Within r²SCAN, hexagonal Ba2YMgSb3(10-15) surface [P63/mmc] is found to have a surface energy σ of 0.66 J/m².
The (031) surface of GdTaO3 [Amm2] was studied in r²SCAN (remark: may be polar), where its surface energy σ equals 1.55 J/m².
P2-type sodium cobalt oxide was studied in r2SCAN+U, where its total magnetic moment per atom equals 0.00 μ_B/atom.
Within r²SCAN, trigonal Sr3FeVReO9 [P-3m1] is found to have a ΔHf of -2.62 eV/atom.
Within r2SCAN+rVV10, K2Cd3Te4 [Pnma] is found to have a ΔHf of -0.80 eV/atom.
Within r²SCAN, orthorhombic CsVN2(010) surface [Cmce] is found to have an ionization energy of 2.60 eV.
Within r2SCAN+U, triclinic MgNiP2O7 [P1] is found to have a shear elastic modulus of 60 GPa and an E of 155 GPa.
The (110) surface of Co7Ni8Ga [I4/mmm] was studied in r²SCAN, where its surface energy σ equals 2.38 J/m².
Within r2SCAN+rVV10, trigonal Sc3Sb2S [P-3m1] is found to have a crystallographic density Dx of 5.07 g cm⁻³, a decomposition energy ΔEd (compound minus competing phases) of 59 meV atom⁻¹, a cohesion energy of 4.97 eV/atom and a density of states at the Fermi energy of 0.31 per eV per atom.
Within HSE, Aurivillius-phase SrBi2Ta2O9 [Cmc21] is found to have a BTE-calculated κ_latt in the direction of easiest heat flow at 300 K (DFT-HSE06) of 2.22 W/mK.
Within r²SCAN, tetragonal KMgAs [P4/nmm] is found to have a ΔHf of -0.86 eV/atom.
HgGe2Si2O7 [P-1] was studied in HSE, where its low-frequency dielectric constant equals 5.9.